Relaxed structures from a DFT study of the reaction CH3OH* → CH3* + OH* on Ru(10-15) precovered with 0.6 cymene per nm²

They can include metastable forms and reference structures, such as a clean host or a free molecule. Learned potentials proposed many of the starting structures, and made any amorphous part.

A slab (C10H14Ru100), relaxed in rev-vdW-DF2 with the first 50 atoms held:
124
Lattice="14.2115 0 0 -6.4626 11.9131 0 0 0 25" pbc="T T F"
Ru 7.378 0.919 6
Ru 6.086 3.301 6
Ru 4.793 5.684 6
Ru 3.501 8.067 6
Ru 2.208 10.449 6
Ru 0.273 0.148 6.134
Ru -1.02 2.53 6.134
Ru -2.312 4.913 6.134
Ru -3.605 7.296 6.134
Ru -4.897 9.678 6.134
Ru 4.793 1.058 6.803
Ru 3.501 3.441 6.803
Ru 2.208 5.824 6.803
Ru 0.916 8.206 6.803
Ru -0.377 10.589 6.803
Ru 11.899 0.287 6.937
Ru 10.607 2.67 6.937
Ru 9.314 5.053 6.937
Ru 8.022 7.435 6.937
Ru 6.729 9.818 6.937
Ru 2.208 1.198 7.607
Ru 0.916 3.581 7.607
Ru -0.377 5.963 7.607
Ru -1.669 8.346 7.607
Ru -2.962 10.729 7.607
Ru 9.314 0.427 7.741
Ru 8.022 2.81 7.741
Ru 6.729 5.192 7.741
Ru 5.437 7.575 7.741
Ru 4.144 9.957 7.741
Ru -0.377 1.338 8.411
Ru -1.669 3.72 8.411
Ru -2.962 6.103 8.411
Ru -4.254 8.485 8.411
Ru -5.547 10.868 8.411
Ru 6.729 0.567 8.544
Ru 5.437 2.949 8.544
Ru 4.144 5.332 8.544
Ru 2.852 7.714 8.544
Ru 1.559 10.097 8.544
Ru 11.25 1.477 9.214
Ru 9.957 3.86 9.214
Ru 8.665 6.242 9.214
Ru 7.372 8.625 9.214
Ru 6.08 11.008 9.214
Ru 4.144 0.706 9.348
Ru 2.852 3.089 9.348
Ru 1.559 5.471 9.348
Ru 0.267 7.854 9.348
Ru -1.026 10.237 9.348
Ru 8.67 1.624 10.01
Ru 7.382 4.006 10.012
Ru 6.091 6.388 10.014
Ru 4.796 8.766 10.011
Ru 3.497 11.151 10.004
Ru 1.571 0.847 10.122
Ru 0.277 3.232 10.122
Ru -1.015 5.615 10.122
Ru -2.307 7.998 10.112
Ru -3.599 10.382 10.123
Ru 6.082 1.758 10.797
Ru 4.786 4.14 10.797
Ru 3.495 6.527 10.797
Ru 2.201 8.907 10.797
Ru 0.91 11.287 10.798
Ru 13.185 0.987 10.926
Ru 11.885 3.353 10.947
Ru 10.584 5.745 10.943
Ru 9.295 8.124 10.942
Ru 8.002 10.517 10.944
Ru 3.476 1.884 11.648
Ru 2.184 4.274 11.649
Ru 0.89 6.655 11.649
Ru -1.691 11.415 11.649
Ru 10.572 1.124 11.718
Ru 9.296 3.5 11.734
Ru 6.708 8.266 11.734
Ru -0.401 9.034 11.652
Ru 5.407 10.636 11.714
Ru 7.998 5.88 11.751
Ru 0.922 2.043 12.319
Ru -0.415 4.437 12.323
Ru -1.717 6.792 12.33
Ru -3 9.163 12.331
Ru -4.269 11.529 12.328
Ru 7.971 1.24 12.473
Ru 6.676 3.624 12.474
Ru 5.383 6.008 12.474
Ru 4.09 8.391 12.473
Ru 2.794 10.772 12.472
Ru 12.597 2.206 13.144
Ru 11.284 4.612 13.093
Ru 9.995 6.968 13.093
Ru 8.724 9.328 13.091
Ru 7.417 11.726 13.141
Ru 5.481 1.435 13.234
Ru 4.192 3.815 13.237
Ru 2.9 6.196 13.235
Ru 1.612 8.58 13.237
Ru 0.316 10.968 13.238
H 4.949 11.122 14.826
C 5.724 11.889 14.915
C 11.759 1.358 15.001
C 0.288 0.606 15.139
H 10.689 1.555 15.103
C -0.133 2.001 15.084
H -0.231 4.882 15.072
H 0.651 2.757 15.169
H 11.52 4.185 15.218
C 12.72 2.387 15.303
C 7.05 11.485 15.258
H 1.329 0.399 15.396
H 6.634 9.373 15.431
H 8.382 9.791 15.515
C 7.356 10.117 15.798
C -1.905 3.725 15.895
C -0.761 4.726 16.028
H -1.151 5.704 16.341
H -0.032 4.389 16.783
H 7.326 10.111 16.902
H 10.727 2.857 17.149
C 11.601 3.515 17.244
H 11.266 4.48 17.652
H 12.298 3.058 17.965
